Computed values

| compound | space group | case | method | remark | result |
|---|---|---|---|---|---|
| AgAl3 | P4/nmm | (110) surface, 4.1 Å film | r²SCAN | - | DOS within ~0.2 eV of E_F 0.441 states/eV per atom |
| Ta3Mo2 | I4/mmm, tetragonal | (110) slab, 4.5 Å thin film | r2SCAN+SOC | doubtful | DOS within ~0.2 eV of E_F 0.992 states/eV per atom |
| Sr2Ag2Ge | C2/c, monoclinic | - | GGA-PBEsol | - | DOS within ~0.2 eV of E_F 0.261 states/eV per atom |
| TaAuAg | P4/nmm, tetragonal | - | GGA-PBEsol | - | DOS within ~0.2 eV of E_F 0.361 states/eV per atom |
| BaSr2In3 | P4/mmm, tetragonal | (101) slab, 7.7 Å thin film | HSE | - | DOS within ~0.2 eV of E_F 0.452 states/eV per atom |
| FeCo5 | - | film with its surfaces parallel to the (010) planes, ~10 Å thick, outermost Co replaced by Ni | r²SCAN | - | DOS within ~0.2 eV of E_F 0.859 states/eV per atom; spin polarization P close to the Fermi level -74.23 %; maximum site-projected spin moment 3.026 Bohr magnetons |
| Ba2ZnAl2 | Immm | (010) surface, 13.7 Å film | GGA-PBEsol | - | DOS within ~0.2 eV of E_F 0.828 states/eV per atom |
| Y3C2 | P-3m1 | - | GGA-PBEsol | - | DOS within ~0.2 eV of E_F 0.448 states/eV per atom |
| Sc5GeTe4 | I4/m, tetragonal | (100) slab, 18.2 Å thin film | r2SCAN+D3(BJ)-ATM+SOC | - | DOS within ~0.2 eV of E_F 0.548 states/eV per atom |
| FePt2 | P-62m | (10-10) surface, 12.7 Å film | GGA-PBEsol | - | DOS within ~0.2 eV of E_F 0.853 states/eV per atom; spin polarization P close to the Fermi level -43.56 %; maximum site-projected spin moment 3.188 Bohr magnetons |
| Ru3Co2Ni2 | R-3m | - | GGA-PBEsol | - | DOS within ~0.2 eV of E_F 1.416 states/eV per atom; spin polarization P close to the Fermi level -12.48 %; G_H 148.5 GPa; isotropic Young's modulus in the Voigt–Reuss–Hill (VRH) scheme 375.1 GPa; elastic stiffness coefficient c11 500.5 GPa; elastic stiffness coefficient c12 181.8 GPa |
| Ti4NbCo5 | P4/mmm | - | GGA-PBEsol | doubtful | DOS within ~0.2 eV of E_F 0.947 states/eV per atom |
| RhZn2Ga | P6_3/mmc, hexagonal | (0001) slab, 4.0 Å thin film | TM | doubtful | DOS within ~0.2 eV of E_F 0.550 states/eV per atom |
| Ir5Rh4 | I4/mmm, tetragonal | (001) slab, 7.6 Å thin film | HSEsol | - | DOS within ~0.2 eV of E_F 1.251 states/eV per atom |
| Sc2Zr3Zn2 | R3m, rhombohedral | (11-20) slab, 11.9 Å thin film | GGA-PBEsol | - | DOS within ~0.2 eV of E_F 1.082 states/eV per atom |
| BaMg2 | P6_3/mmc, hexagonal | (10-10) slab, 5.7 Å thin film | N12 | - | DOS within ~0.2 eV of E_F 1.047 states/eV per atom |
| ScZrZn2 | P4/mmm, tetragonal | - | HSEsol+SOC | - | DOS within ~0.2 eV of E_F 0.561 states/eV per atom; ⟨v_F⟩ 3.596 10⁵ m/s |
| Ta3AsP2 | P-6m2, hexagonal | (11-20) slab, 9.9 Å thin film | GGA-PBEsol | - | DOS within ~0.2 eV of E_F 0.574 states/eV per atom |
| Ca2Zn3In | Cm, monoclinic | - | optPBE-vdW | - | DOS within ~0.2 eV of E_F 0.493 states/eV per atom |
| Mg2ZnSi | - | (010) film, about 8 Å thick (on the ordered crystal's own axes), with Ca for the outermost Mg | GGA-PBEsol | - | DOS within ~0.2 eV of E_F 0.487 states/eV per atom |
| Fe3AlGe | - | film with its surfaces parallel to the (10-11) planes, slab thickness of about 8 Å, indexed in the ordered cell, Al atoms nearest the surface replaced with In | HSE | - | DOS within ~0.2 eV of E_F 0.434 states/eV per atom; spin polarization P close to the Fermi level -8.13 %; maximum site-projected spin moment 2.886 Bohr magnetons |
| LaGa3Al | I4mm | (100) surface, 6.7 Å film | r²SCAN | doubtful | DOS within ~0.2 eV of E_F 0.408 states/eV per atom |
| ScNi2Sb | Fm-3m | (110) surface, 6.5 Å film | r²SCAN | doubtful | DOS within ~0.2 eV of E_F 0.658 states/eV per atom |
| Ir7Rh2 | P-31m, trigonal | (11-20) slab, 7.0 Å thin film | r2SCAN+D3(BJ)+SOC | doubtful | DOS within ~0.2 eV of E_F 1.272 states/eV per atom |